First-principles data

r2SCAN ΔSCF on HSE06 geometries run on a-ZrO2/a-Al2O3 stack, Zr atom (bonded to 6 O at 2.07 to 2.61 Å; 2.2 Å from the defect's centre; 1.6 Å into the amorphous ZrO2 from the interface) at an O vacancy (charge +1; spin moment 1 μB; 1.8 Å into the amorphous ZrO2 from the interface) in a stack (remark: atoms' shifts narrowly missed their lab check; one small model of the interface; the mean of any spin-split line) finished: ΔEB(Zr 3d) referenced to the average line position inside the a-ZrO2 layer without the defect = -0.83 eV